First-principles data

We ran RPBE//r2SCAN+rVV10 on the etch step *WOCl2 + *Cl → WOCl3(g) (the W is an adatom, and takes Cl from the terrace) on (110) surface of tungsten carrying 3.5 Cl per nm² on the terrace (1.13 nm² surface cell) (remark: not checked against measurements; the open-shell product is less sure) and found that its reaction energy to the separated products is 3.50 eV.

We ran LDA on oxygen-deficient Al-doped rutile TiO<sub>2</sub> (2 Ti-site Al and 1 O vacancy in 8 f.u.) (film orientation: (101), in-plane lattice: clamped to MoO<sub>2</sub>, space group: P1, configuration: lowest in energy found, axes: ideal rutile cell) (remark: not checked against measurements; the cell is polar, so this may be a frozen ferroelectric's response; undoped rutile TiO2 comes out much too soft; includes local shifts around the defects) and found that its ionic dipole moment per unit volume from formal charges is 19.5 μC cm⁻².

We ran r2SCAN+rVV10 on rescaled rev-vdW-DF2 geometries on Cl_Si in CsCl-type RuSi(110) (Ru/Si termination, site depth 2.1 Å) (remark: the same calculation in rev-vdW-DF2 missed its lab check on pure metals) and found that its substitution energy of Cl for Si (Cl referenced to gas-phase HCl minus ½ H<sub>2</sub>, Si to solid Si) is 4.79 eV and its solute segregation energy (zero at the corresponding site 4.2 Å deep, negative where this site is more stable) is -0.55 eV.

We ran a collision-limit estimate on PBE0-D3(BJ) on the gas-phase reaction Ca(OAc)2 → Ca(OAc) + OAc (remark: not checked against measurements) and found that its log10(k∞,max/s⁻¹) at 200 °C is -38.9, its log10(k∞,max/s⁻¹) at 300 °C is -28.7 and its log10(k∞,max/s⁻¹) at 400 °C is -21.5.

We ran PBEsol ΔSCF on r2SCAN geometries on interstitial Li in monoclinic HfO2 in P21/c (charge +1, atom: Li with 5 O at 1.81 to 2.17 Å and 3 Hf at 2.42 to 2.83 Å, part of the defect) (remark: such values missed their lab check, which had only other elements) and found that its Li 1s core-level shift with respect to Li_Hf in the -3 charge state is 1.07 eV.

When tetragonal (P42/nmc) ZrO2 with Lu on 6.25% of the cation sites and Ta on 6.25% of the cation sites (stress-free, one quasi-random Zr28Lu2Ta2O64 cell) is calculated with r2SCAN+rVV10, the effective coordination number (ECN) of Lu is 7.6, the mean interatomic distance from Lu to its bonded neighbors is 2.275 angstrom, the effective coordination number (ECN) of Zr is 6.7, the mean interatomic distance from Zr to its bonded neighbors is 2.153 angstrom, the effective coordination number (ECN) of Ta is 4.9 and the mean interatomic distance from Ta to its bonded neighbors is 1.961 angstrom.

When oxygen vacancy (V_O) in amorphous gallium zinc oxide with Ga:Zn = 1:5 (averaged over 7 sites whose O site has 1 Ga and 2 Zn neighbours, Fermi energy at the CBM, μ taken from ½O<sub>2</sub>) is calculated with HSE06 (remark: a learned potential made the glass; not checked against measurements), the E<sub>form</sub>, charge state +2 is 4.18 eV.

When the decomposition of surface-bound CH<sub>2</sub>CHCH to surface-bound C<sub>2</sub>H<sub>2</sub> and CH<sub>2</sub> on silicon-terminated CoSi<sub>2</sub>(111) is calculated with optB88-vdW//rev-vdW-DF2 (remark: the same calculation in rev-vdW-DF2 missed its lab check), the E<sub>TS</sub> − E<sub>IS</sub>, with the adsorbed reactant as initial state is 1.01 eV.

When an As-for-O substitution in m-ZrO<sub>2</sub> (charge +2, spin 1/2, on the O site with 3 Zr at a mean 2.09 Å, about C1 symmetry, nucleus: O with 1 As at 1.90 Å and 3 Zr at 2.21 to 2.24 Å, 1.9 Å from the atom with the most spin) is calculated with r2SCAN on HSE06 geometries (remark: this charge is never the stable one), the ¹⁷O quadrupolar coupling constant C<sub>Q</sub> is -4.75 MHz and the N↑ − N↓ in the atom's Voronoi cell is 0.061 electrons.

We ran HSE06 (relaxed in HSE06) on interstitial oxygen in amorphous indium gallium zinc oxide (In:Ga:Zn = 5:1:3) (relative to (1/2)O<sub>2</sub> with E<sub>F</sub> at the CB minimum, site whose relaxed q = 0 state is a peroxy group, bonds in Å: first O to Zn 1.97 and In 2.35, second O to In 2.11 and 2.16) (remark: a learned potential made the glass; not checked against measurements, and a related check on crystals missed; one site in one model) and found that its E<sub>form</sub>, charge state 0 is 1.20 eV, its E<sub>form</sub>, charge state -1 is 0.75 eV and its E<sub>form</sub>, charge state -2 is 0.02 eV.

We ran BEEF-vdW on rescaled rev-vdW-DF2 geometries on the Ge_Si defect 2.5 Å beneath the Ni/Si-terminated (111) surface of NiSi (lattice parameters b < a < c) (remark: the same calculation in rev-vdW-DF2 missed its lab check on pure metals) and found that its Ge-for-Si substitution energy vs. solid germanium and silicon is 0.53 eV and its solute segregation energy (zero at the corresponding site 4.9 Å deep, negative where this site is more stable) is 0.05 eV.

When atomic O adsorbed on Si-terminated tetragonal MoSi2(112) precovered with 12.1 O per nm² (surface cell area 1.24 nm²) is calculated with optB88-vdW//rev-vdW-DF2 (remark: the same calculation in rev-vdW-DF2 missed its lab check on clean surfaces; the surface itself rearranges; the layer rearranges into a higher form than its reference, and a lower one may exist; the layer has a lower arrangement that the search missed; may include a further rebuilding of the surface), the formation energy relative to H<sub>2</sub>O(g) and H<sub>2</sub>(g) is -0.73 eV and the shift in adsorption energy vs. the clean surface (positive if weaker) is 0.29 eV.